DFT results

Calculations on rhombohedral Ge<sub>2</sub>Se<sub>3</sub> (R-3m, no. 166) with r2SCAN+D4 yield an elastic shear modulus of 12 GPa and a modulus of elasticity of 33 GPa. As measured, Ge2Se3 (amorphous) has a shear modulus of 8.86 GPa (glass, listed for glass transition range). Calculations on monoclinic Na<sub>4</sub>Cu<sub>3</sub>FeO<sub>8</sub> (P2/m, no. 10) with r2SCAN+U yield a crystallographic density D<sub>x</sub> of 4.44 g/cm^3, a ΔE vs. competing phases of 30 meV per atom and a DOS at the Fermi level of 0.20 per eV per atom. Calculations on tetragonal AgCd<sub>2</sub>InSe<sub>4</sub> (I-42m, no. 121) with HSE06 with spin-orbit coupling where it matters, over all directions yield an effective mass of electrons of 0.11 m_0. With r2SCAN+rVV10, we obtain for orthorhombic CaGa<sub>2</sub>Te<sub>4</sub> (Cccm, no. 66) a ΔH<sub>f</sub> of -0.80 eV per atom. Calculations on PrBi3Se6 (P21/m) with r2SCAN+rVV10 yield a crystallographic density D<sub>x</sub> of 7.34 g/cm^3 and a ΔE vs. competing phases of 24 meV per atom. With Boltzmann equation in r2SCAN+rVV10, we obtain for Mg2GeO4 (Fd-3m) a fractional contribution of intermode tunnelling to κ<sub>ph</sub> at T = 300 K from the phonon Boltzmann equation in r2SCAN of 1.90 %, a max-to-min anisotropy ratio of the phonon thermal conductivity at 300 K from r²SCAN BTE calculations of 1.00, a κ<sub>lat</sub> along the lowest-conductivity axis (T = 300 K, BTE, r²SCAN) of 37.02 W/(m K), a mean relative spectral width of the phonon modes at 300 K from Boltzmann transport theory at the r²SCAN level of 0.71 % and a r2SCAN BTE lattice thermal conductivity at 300 K, averaged over x, y and z of 37.02 W/(m K). With r²SCAN, we obtain for YbBr2 (Pnnm) a bulk modulus B<sub>0</sub> of 23 GPa. Calculations on La3CoZn (C2/m) with r2SCAN+rVV10 yield a crystallographic density D<sub>x</sub> of 6.90 g/cm^3, a ΔE vs. competing phases of 56 meV per atom, a cohesive energy per atom of 3.98 eV per atom and a DOS at the Fermi level of 0.67 per eV per atom. Calculations on the (20-21) surface of hexagonal PtPb with r²SCAN yield an electron work function of 4.24 eV. With r²SCAN, we obtain for rhombohedral ScAlCO (R-3m, no. 166) (temperature: 300, carriers: holes, doping: 19) a hole mobility μ<sub>h</sub> at 300 K along the second-highest-mobility axis (AMSET) of 184 cm²/(V s), a Fröhlich scattering fraction for holes in the impurity-free crystal at 300 K of 73 %, a hole POP scattering rate at 300 K (undoped crystal) of 18.4 per ps, an AMSET-calculated mobility at 300 K for a hole concentration of 10¹⁹ cm⁻³ of 90 cm²/(V s), a hole conductivity σ<sub>p</sub> from AMSET (10¹⁹ holes/cm³, 300 K) of 144 S/cm and a p-type PF_max (AMSET, best axis, 300 K) of 31.0 μW/(cm K²). Calculations on tetragonal Zr<sub>4</sub>TaN<sub>4</sub> (I4/m, no. 87) with r2SCAN+rVV10 yield a plasma frequency anisotropy ω<sub>p</sub>,mid/ω<sub>p</sub>,max along the principal axes of 1, a solar absorption efficiency of a flat surface of 38 %, a daylight transmittance at a film thickness of 10 nm of 22 %, a plasmonic figure of merit −ε′/ε″ at 633 nm of 0.32, an optical reflectivity at a wavelength of 633 nm of 66 % and a reflectance difference between polarizations at 633 nm of 21 points. With r²SCAN, we obtain for HfSiO4 (I41/amd) a r2SCAN-BTE phonon thermal conductivity at 300 K, maximised over all directions of 22.20 W/(m K).